crystal; symmetry; case; functional; remark; result
CuAu3; Cmmm; -; HSE; -; DOS near EF (about ±0.4 eV) 0.227 states/eV per atom
Sc2CF2; P-3m1; sheet, 4 layers; DFT-LDA; -; ionization potential 5.38 eV
ZrSnS4; Pmc21; -; LAK; -; calculated band gap 0.89 eV
YbLaO3; Pnma; (100) face, d_slab = 12.0 Å; r²SCAN; -; surface energy σ 1.14 J m⁻²
Cd5S3Te2; Cm; N substituting for S (site 3 of 3), 1 in 9; r²SCAN; -; ΔE_sub 3.81 eV
BSe; P-3m1; 2D sheet, 2-layer slab; LDA+SOC; -; reciprocal of the direction-averaged inverse hole effective mass 4.805 m_e
ScHf2NiCu2Al3; Amm2; (010) surface, 16.7 Å film; HSE; -; DOS near EF (about ±0.2 eV) 0.461 states/eV per atom
Ga4Cu4Ca3; I-43m; -; GGA-PBEsol; -; bulk elastic modulus 73 GPa
6R-TaS2; -; S-site I (site 1 of 4), x_I = 2.78%; rVV10; doubtful: the cells may differ in a second way, such as a distortion that only some of them made, so their differences needn't come from the stated change; DOS near EF (about ±0.4 eV) 0.503 states/eV per atom
Al2NiO4; I41/amd; Ni-site Mn, substitution level 1/4; PBEsol+DMFT; -; "largest lasting magnetic moment of any d shell in the paramagnetic regime 4.800 μB; largest instantaneous d-shell moment m_inst 4.820 μB"
MgHf2Ir3; P4/mmm; (101) surface, 6.0 Å film; r²SCAN; -; DOS near EF (about ±0.2 eV) 0.588 states/eV per atom
Sn3AuPt4Ca2; P-4m2; neutral Pt monovacancy (site 1 of 3), 30-atom cell, chemical potentials of the pure elements; optB88-vdW; doubtful: it includes the strain energy of another functional's geometry; E_form 0.92 eV
Nb4Hf2CN5; P3m1; neutral Nb monovacancy (site 1 of 4), simulation box of 48 atoms; r²SCAN; -; DOS near EF (about ±0.4 eV) 0.274 states/eV per atom
Hf2Cu2Ga; P4/mbm; -; AM05; doubtful: it includes the strain energy of another functional's geometry; ΔHf -0.28 eV atom⁻¹
potarite (HgPd); -; Pd-site Au, x_Au = 10%; WC; -; DOS near EF (about ±0.4 eV) 0.315 states/eV per atom
RuI3; P63/mcm; neutral I interstitial, 24-atom cell, I-rich; rVV10; doubtful: the cells may differ in a second way, such as a distortion that only some of them made, so their differences needn't come from the stated change; E_form 1.31 eV